- TiHf2VO8 in Pmmm, #47: PET-OMat-S (machine-learned potential) (remark: without LO-TO splitting) highest-frequency Γ mode without LO–TO splitting 782 cm^-1
- MgCdZn4O6 in Cm: MACE-MPA-0+D3(BJ) (machine-learned potential) (remark: without LO-TO splitting) highest-frequency Γ mode without LO–TO splitting 573 cm^-1